ordered Sn0.375Ge0.625 (space group P-43m, No. 215)
functional: SCAN
electronic DOS in a window of about ±0.4 eV centered on the Fermi energy: 0.068 states/eV per atom